{"formula": "MgO", "case": "interstitial Sn, in the lowest form on its migration path", "xc": "PBEsol", "remark": "not checked against measurements", "lowest principal value of the elastic dipole (positive if it expands the crystal) (charge +2, Fermi level at the valence band top) [eV]": 36.5, "middle principal value of the elastic dipole (positive if it expands the crystal) (charge +2, Fermi level at the valence band top) [eV]": 36.5, "highest principal value of the elastic dipole (positive if it expands the crystal) (charge +2, Fermi level at the valence band top) [eV]": 43.4}
{"formula": "zinc blende Al0.67Sc0.33N with Mg on 2.08% of the cation sites and Si on 2.08% of the cation sites", "case": "stress-free, one quasi-random Al30Sc16SiMgN48 cell", "xc": "LDA", "remark": "not checked against measurements", "energy relative to the wurtzite phase [meV per formula unit]": 103.7}
{"formula": "zinc-blende GaP", "sg": "F-43m", "case": "O on P's site next to interstitial H, charge +1, spin 1/2, about Cs symmetry, nucleus: P with 4 Ga at 2.33 to 2.36 Å, 2.33 Å from the atom with the most spin, mean of 2 alike", "xc": "DD-PBE0 on HSE06 geometries", "remark": "this charge is never the stable one", "net spin on the atom (in its Voronoi cell) [electrons]": 0.050}
{"formula": "amorphous In-Ga oxide (In:Ga = 3:1)", "case": "O atom (bonded to 3 In; 3.45 Å from the defect) at interstitial H (charge -1; as a hydroxyl; nearest metals Ga at 2.3 Å, Ga at 2.4 Å, In at 2.8 Å, In at 3.0 Å and In at 3.1 Å)", "xc": "r2SCAN", "remark": "not checked against measurements; a learned potential made the glass; it may ionize in a larger cell; metals trap two of the electrons, and in HSE06 such forms are almost never as stable as charge +1; without the cell's charged background, about 0.2 eV higher per unit of positive charge; with the core hole its sign may differ", "initial-state O 1s binding-energy shift (relative to its element's mean in the defect-free film) [eV]": -0.51, "initial-state O 1s binding-energy shift (relative to the same atom without the defect) [eV]": -0.02}